a-Si3N4 surface at coverages of 4.3 nm⁻² for NH2 and 4.3 nm⁻² for NH, etch step (*N)2(*NH)SiF + HF(g) → (*N)(*NH)SiF2 + *NH (HF breaking the Si-N back bond (to *N), with a neighbouring group of the surface as the proton's relay), fourfold-coordinated Si, initially 1.61 Å from F and 1.70/1.78/1.82 Å from its N neighbors, 1.82 Å bond dissociates, 1.16 nm² simulation cell by HSE06-D3(BJ)//r²SCAN+rVV10 (remark: its edge-sharing tetrahedra may be unusually reactive; one patch of a glass that a learned potential made; one site of one small amorphous model; the surface is metastable, as it has a lower form) → computed band gap of the thin slab with adsorbed products, including surface states 4.77 eV
reaction HCOOH* → HCO* + OH* on Rh(111) precovered with 1.3 hfac per nm², 1.57 nm² cell, hfac: hexafluoroacetylacetonate by harmonic transition-state theory on RPBE//rev-vdW-DF2 (remark: the barrier may be too high, as the path starts above the reactants' lowest state) → base-10 logarithm of the forward reaction rate constant in s⁻¹ at 200 °C 4.1, base-10 logarithm of the forward reaction rate constant in s⁻¹ at 300 °C 5.6, base-10 logarithm of the forward reaction rate constant in s⁻¹ at 400 °C 6.6, log10 of the backward rate constant in site⁻¹ s⁻¹ at 300 °C and unit coverages 7.9
theta-Al2O3 [C2/m], Ga on Al's site next to Mg on Al's site, charge 0, spin 1/2, on the Al site with 4 O at a mean 1.77 Å and the Al site with 6 O at a mean 1.93 Å, about C1 symmetry, nucleus: Al with 4 O at 1.73 to 1.82 Å, 1.82 Å from the atom with the most spin by DD-PBE0 on HSE06 geometries (remark: HSE06, which gave the structure, may spread the hole too far; the isotropic part lacks core polarization) → ²⁷Al Fermi contact coupling A_iso -23.3 MHz, ²⁷Al dipolar hyperfine coupling b (A_∥ = a_iso + 2b) 1.38 MHz
bixbyite Y2O3, Ca on the Y site complexed with Ca on the Y site, charge -1, spin 1/2, on the Y site with 6 O at a mean 2.28 Å and the Y site with 6 O at a mean 2.28 Å, about C1 symmetry, nucleus: Ca with 6 O at 2.24 to 2.63 Å, part of the defect, 2.63 Å from the atom with the most spin by PBEsol on HSE06 geometries (remark: this charge is never the stable one) → quadrupole coupling constant e²qQ/h of ⁴³Ca -1.77 MHz, local spin population from Voronoi analysis 0.000 electrons
TaN [P-62m, #189], Mn on the Ta site, lowest-energy inequivalent site by r²SCAN → q_Bader(Mn) 0.96 e, Mn site moment, m(Mn) 3.61 μB, relaxation volume -1.7 Å³, nearest Mn–N separation 2.04 Å
diffusion of the pair of substitutional Ta and a vacancy on Ti sites along the (011) twin boundary in C54 TiSi2, a, b, c in order of increasing length by r²SCAN (remark: not checked against measurements) → defect formation energy at the boundary minus that of the same defect in bulk TiSi2 -0.39 eV
H_i near the SiO2/Si-strained Si0.75Ge0.25(001) interface, host a-SiO2, depth from interface 2: 0.9 Å, bonded neighbors: 1 O at q = +1, 1 Si at q = -1 by HISS (remark: one site in one model; its rebonding leaves an atom further out short of a bond; the same calculation in HSE06 missed its lab check) → Fermi level position above the Si0.75Ge0.25 VBM where the stable charge state changes between +1 and 0 0.75 eV
gaseous SrF, name: strontium monofluoride by G0W0@ωB97X-D3(BJ)//ωB97X-D3(BJ) (remark: not checked against measurements) → negative of the energy of occupied level 1 relative to vacuum, counted from the highest, degenerate levels grouped 5.7 eV, negative of the energy of occupied level 2 relative to vacuum, counted from the highest, degenerate levels grouped 12.0 eV, negative of the energy of occupied level 3 relative to vacuum, counted from the highest, degenerate levels grouped 12.4 eV, negative of the energy of occupied level 4 relative to vacuum, counted from the highest, degenerate levels grouped 32.8 eV
Cl_O in amorphous In-Ga oxide (In:Ga = 3:1), at an O site with original In–O bond lengths of 2.06, 2.07 and 2.10 Å by HSE06 (remark: a learned potential made the glass; not checked against measurements; one site in one model) → Fermi level, counted upwards from the conduction band minimum, at which the ion takes two electrons and parts into a neutral O vacancy and a distant ion (charge +1) 1.11 eV
zinc-blende BP [F-43m], La on B's site, charge +1, 1 unpaired electron, La relaxed off the site, no free-carrier scattering, 1e20 defects/cm³ by PBEsol (partly with r²SCAN force constants) + T-matrix and Boltzmann transport (remark: the same calculation in r2SCAN missed its lab check on dopants that give free carriers; leaves out scattering by the defect's spin or reorientation; rough, as its electronic state depends on the k-points; sensitive to a small gap between the defect's levels) → average inverse relaxation time for phonon-defect scattering at 1.5 THz (mass term only) 0.84 ns⁻¹, average inverse relaxation time for phonon-defect scattering at 2 THz (mass term only) 3.5 ns⁻¹, average inverse relaxation time for phonon-defect scattering at 3 THz (mass term only) 49 ns⁻¹, average inverse relaxation time for phonon-defect scattering at 4 THz (mass term only) 620 ns⁻¹, average inverse relaxation time for phonon-defect scattering at 6 THz (mass term only) 82 ns⁻¹, average inverse relaxation time for phonon-defect scattering at 8 THz (mass term only) 68 ns⁻¹
amorphous InGaZnO4 of low density (5.24 g/cm³), In atom (with a share of the trapped electrons; neighbours O at 2.14, 2.14, 2.14 and 2.61 Å; nearest metal In at 2.86 Å; 1.62 Å from the defect) at an O vacancy with one H 2.6 Å away (charge -1; as H on metal; the missing O was bonded to 2 In and 2 Zn; the metals nearest to the vacant site are In at 1.6 Å, In at 2.0 Å, Zn at 2.2 Å, Zn at 2.3 Å and Ga at 3.4 Å) by LAK ΔSCF on r²SCAN geometries (remark: not checked against measurements; a learned potential made the glass; metals trap two of the electrons, and in HSE06 such forms are almost never as stable as charge +1; without the cell's charged background, about 0.2 eV higher per unit of positive charge) → In 3d core-level binding energy shift relative to the In average in the defect-free film -0.79 eV
InP, missing In atom complexed with Ca on the In site, lowest-energy structure on the migration pathway by PBEsol (remark: the pair may not be bound; a rival form or path lies close; the same calculation in r2SCAN missed its lab check) → minimum eigenvalue of the elastic dipole tensor P(q = -4), electron chemical potential at the VBM (positive for a defect that expands the host) -8.4 eV, P_2 (principal elastic dipole components ordered P_1 ≤ P_2 ≤ P_3, positive = expansive), q = -4, E_F = E_VBM -6.5 eV, largest principal elastic dipole component, q = -4, Fermi level referenced to and set at the VBM (positive sign for lattice dilation) -5.9 eV